Calculated properties

Calculations on the reaction SiH3Cl(g) → SiH3* + Cl* (dissociative adsorption) at the two atoms of one dimer (bare Si and bare Si) on silicon (001)-2x1 passivated with chlorine except at the sites involved (in-plane supercell area of 2.36 nm²) with rev-vdW-DF2//r2SCAN+rVV10 (remark: not checked against measurements) yield an E_ads before reaction (negative = bound) of -0.72 eV and an E(product) − E(separated reactants) of -2.26 eV.

Calculations on the reaction O-H* + SiHCl3 → O-SiCl3* + H2 (first ligand exchange) on amorphous SiO2 with a surface OH density of 4.1 nm⁻² (in-plane supercell area of 1.45 nm²) with HSE06-D3(BJ)//r2SCAN+rVV10 with a CCSD(T) cluster correction (remark: not checked against measurements; one patch of a glass that a learned potential made) yield an E_ads before reaction (negative = bound) of -0.73 eV, a net energy change from isolated reactants to isolated products of -1.19 eV, a reaction energy from isolated reactants to adsorbed products (before desorption) of -1.25 eV and a desorption energy E_des of the gaseous product of 0.05 eV.